DFT results

titanium tantalum niobium nitride (TiTaNbN3) in No. 44, [010] axis strained uniaxially by +1% by WC -> density of states within about 0.2 eV of the Fermi energy 0.408 states/eV per atom
Hf4CN2 in No. 67, (001) in-plane biaxial strain of +1.6% by DFT-PBE -> density of states within about 0.4 eV of the Fermi energy 0.450 states/eV per atom